{"compound": "ordered Cd0.8Zn0.2Se0.2Te0.8", "space_group": "Cm", "method": "r²SCAN", "electron effective mass [m_0]": 0.09}
{"compound": "Al6BP8Sc", "space_group": "P3m1", "method": "r²SCAN", "electron effective mass [m_0]": 0.21}
{"compound": "O6Pb2WZn", "space_group": "Fm-3m", "system": "cell parameters taken from Ba2ZnWO6", "method": "r²SCAN", "electron effective mass [m_0]": 1.39}
{"compound": "CuAgAl2S3Te", "space_group": "Cm", "method": "r²SCAN", "electron effective mass [m_0]": 0.24}
{"compound": "C10H10O4Se2", "space_group": "P-1", "system": "cell parameters taken from C10H10O4S2", "method": "rVV10", "remark": "doubtful: the cell isn't fully relaxed", "electron effective mass [m_0]": 2.38}
{"compound": "CdTiO3", "space_group": "Pnma", "method": "optB88-vdW", "remark": "doubtful", "electron effective mass [m_0]": 0.83}
{"compound": "Ba4O7SSn2", "space_group": "C2/m", "method": "HSE", "electron effective mass [m_0]": 0.44}
{"compound": "AsBaLi2P", "space_group": "I4mm", "method": "SCAN+rVV10", "electron effective mass [m_0]": 0.40}